First-principles data

Crystal, Symmetry, Case, Theory, Remark, Result
Ge2NiPtZr2, R3m, -, HSE06, -, ρ_calc 8.910 g/cm³; nearest-neighbor distance averaged over all atoms 2.556 Å; cell length a 4.248 Å; c-axis length 20.81 Å; mean first-shell distance at the Zr site 2.757 Å
Mg4GeSn, R-3m, -, PET-OMAD-S (machine-learned potential), -, compression modulus 45 GPa
OsPdBi, F-43m, -, r²SCAN+SOC, -, mean atomic volume 20.3 Å³ per atom
ordered PbSe1.5S0.5, Fmm2, -, RPA@r²SCAN, doubtful: it includes the strain energy of another functional's geometry, E_form -0.43 eV/atom
As2VZr, P6_3mc, at the lattice parameters of ZrTiAs2, AM05, -, average DOS within approximately ±0.2 eV of the Fermi level 0.974 states/eV per atom; spin polarisation of the electronic states near the Fermi level 59.62 %; largest local magnetic moment (spin contribution) 1.405 Bohr magnetons
B-type O3Y2, -, uniaxial strain ε = +1.5% along [100], PBEsol, -, ΔE vs. the undeformed cell 1.230 meV atom⁻¹; uniaxial stress (tension positive) 1.966 GPa
ordered Zr0.5Ti0.5Se1.5S1.5, Pm, -, optB88-vdW, -, calculated VBM–CBM gap 0.42 eV
La2Ge2Se, R-3m, at 6 GPa, PBEsol, -, average DOS within approximately ±0.2 eV of the Fermi level 0.338 states/eV per atom